Calculated properties

film of nickel monosilicide on silicon (110), with Zr segregation by r2SCAN with HSE06 band edges (remark: this method failed its lab check) => electron barrier 0.42 eV, hole barrier 0.70 eV
Cmcm BaPd(010) on P3121 Te(10-10) by r2SCAN+rVV10 with HSE06 band edges (remark: this method failed a lab check: a barrier's change between two metals on one substrate) => electron barrier 0.37 eV, hole barrier 0.04 eV
Im-3m Fe(111) on P-3m1 La2O3(0001) by r2SCAN+rVV10 => shortest distance across 1.91 Å, interface dipole 1.20 eV
Ba5Ta4O15 (0001) covered by ScAlN2 (100) [wurtzite (11-20)] by r2SCAN+rVV10 => work of separation 0.83 J/m², shortest distance across 2.27 Å, interface dipole 1.24 eV
barium zirconate (110)/AlWO4 (20-1) heterojunction by r2SCAN+rVV10 with HSE06 band edges => valence offset (film less substrate) -0.17 eV, conduction offset (film less substrate) 2.18 eV
bilayer with ZrSSe on top of PtSeS by HSE06 with r2SCAN's spin-orbit shift => calculated lower sheet's gap 2.111 eV, calculated upper sheet's gap 1.376 eV
film of strontium on aluminum nitride (0001) by r²SCAN => interface energy 1.24 J/m²
GaPSb (Sb fraction 0.6875)/InGaAs (In fraction 0.375) heterojunction, (110) orientation, at the in-plane lattice constant of InP by HSE06 + SOC => hole barrier from the first layer into the second 0.430 eV, calculated second layer's gap 0.575 eV
CaMgC2O6 (21-34) covered by titanium digermanide (111) by r2SCAN+rVV10 (remark: this method failed a lab check: work of separation) => work of separation 0.41 J/m²
interstitial Li at the Si0.5Ge0.5/Si(111) interface, sheet concentration of 1.95×10¹⁴ atoms/cm² by HSE (remark: the alloy is an ordered stand-in) => segregation energy (from the interior of Si) -0.03 eV, segregation energy (from the interior of Si0.5Ge0.5) 0.01 eV, partition energy (inside Si0.5Ge0.5 less inside Si) -0.04 eV
film of palladium diantimonide on α-Ga2O3 (0001) by r2SCAN with HSE06 band edges (remark: this method failed its lab check) => electron barrier 1.90 eV, hole barrier 2.72 eV
tungsten trioxide (001) covered by HfW2 (100) by r2SCAN+rVV10 (remark: this method failed a lab check: work of separation) => work of separation 3.28 J/m²
Cl as an interstitial at the interface of WSi2(110) on Si(111), 0.49×10¹⁴ per cm² by r²SCAN (remark: another sort of site lies lower; the contact is strongly strained; an idealized interface; this method failed its lab check) => segregation energy (from the interior of Si) -1.90 eV, segregation energy (from the interior of WSi2) -9.32 eV
neodymium oxyselenide (01-11) covered by La4O4Se3 (110) by r2SCAN+rVV10 => work of separation 1.04 J/m², shortest distance across 2.28 Å, interface dipole -0.39 eV
Pm-3m PrHg(100) on I-4 Cu2ZnSnS4(100) by r2SCAN+rVV10 => shortest distance across 2.78 Å, interface dipole -1.40 eV
P4/nmm LaOF(101) on monolayer MoTe2 by r2SCAN+rVV10 (remark: this method missed its lab check) => static permittivity of the film's bulk crystal along the normal 13.5, electronic permittivity of the film's bulk crystal along the normal 3.42
aluminum fluoride (0001) covered by tungsten disulfide (0001) by r2SCAN+rVV10 => work of separation 0.18 J/m², shortest distance across 3.00 Å, interface dipole -0.01 eV
silver zinc tin sulfide (110) covered by titanium digermanide (111) by r2SCAN+rVV10 => shortest distance across 2.38 Å, interface dipole -0.73 eV
diyttrium carbide (0001) contact on silicon (110) by r2SCAN+rVV10 with HSE06 band edges (remark: this method failed a lab check: a barrier's change between two metals on one substrate) => electron barrier 0.78 eV, hole barrier 0.34 eV
tetragonal hafnium oxide (101)/indium monoselenide (0001) (P63/mmc) heterojunction by r2SCAN+rVV10 with HSE06 band edges => valence offset (film less substrate) -2.16 eV, conduction offset (film less substrate) 3.03 eV
aluminum phosphide (110)/copper gallium diselenide (110) heterojunction by r2SCAN+rVV10 with HSE06 band edges => valence offset (film less substrate) -0.74 eV, conduction offset (film less substrate) 0.16 eV
Pt2Ge on In2AsP(001) by r2SCAN with HSE06 band edges (remark: this method failed a lab check: a barrier's change between two contacts on one III–V crystal; this method failed a lab check: a barrier's change between two nitrides or other such compounds on Si or Ge) => electron barrier 0.25 eV, hole barrier 0.50 eV
Ti(0001) on CaO(110) (rock salt structure) by r2SCAN+rVV10 with HSE06 band edges => electron barrier 1.08 eV
β-Al0.5In0.5GaO3/β-Ga2O3 on β-Ga2O3(010) by a dielectric-dependent hybrid + SOC (remark: this method failed a lab check: barrier for holes) => hole barrier from the first layer into the second 0.241 eV
film of PdCoO2 on InGaP2 (110) by r²SCAN => interface energy -1.77 J/m²
film of LaCu2 on c-BN (001) by r²SCAN => interface energy 3.19 J/m²
MgAl2C2 (0001) covered by Ba2BiSbO6 (10-11) by r2SCAN+rVV10 => work of separation 0.75 J/m², shortest distance across 1.90 Å, interface dipole -1.78 eV
ruthenium aluminide (110)–rock salt-type titanium nitride (001) interface by r2SCAN+rVV10 => work of separation 2.92 J/m², work of adhesion (at most twice the metal's surface energy) 2.92 J/m², contact angle 85 degrees, spacing 2.02 Å
indium (101)–olivine-type magnesium orthosilicate (100) interface by r2SCAN+rVV10 (remark: this method failed a lab check: a work of adhesion's change between two substrates) => work of separation 0.68 J/m², work of adhesion (at most twice the metal's surface energy) 0.68 J/m², contact angle 71 degrees
largely disordered Ni3Nb/a-HfO2 interface, with 7 O/nm² at the interface by r2SCAN with HSE06 band edges (remark: a learned potential made the glass; doubtful) => hole barrier 3.396 eV
dihafnium sulfide (0001) contact on In5Cl9 (10-11) by r2SCAN+rVV10 with HSE06 band edges (remark: this method failed a lab check: a barrier's change between two metals on one substrate) => electron barrier 0.14 eV, hole barrier 3.54 eV
chromium (110)–B-type pentoxide-type tantalum pentoxide (110) interface by r2SCAN+rVV10 => spacing 1.05 Å